DFT results

compound  symmetry  expt.  theory  result
wurtzite CdS  P6<sub>3</sub>mc  a = 4.137, c = 6.716 Å (hexagonal), density = 4.9 g/cm³ (greenockite, 298 K)  DFT (PBEsol)  cell length a 4.124 angstrom; c-axis length 6.710 angstrom; theoretical density 4.855 g/cc; average nearest-neighbor distance 2.521 angstrom; shortest interatomic distance 2.521 angstrom
bunsenite (NiO)  -  a = 4.18 Å (NaCl type, phase in directionally solidified NiO-Gd2O3 eutectic, X-ray diffraction), density = 6.898 g/cm³ (bunsenite, mineral, specific gravity)  DFT (PBE)  cell length a 4.213 angstrom; theoretical density 6.635 g/cc; average nearest-neighbor distance 2.106 angstrom; mean interatomic distance between nickel and its 6 nearest neighbouring atoms 2.106 angstrom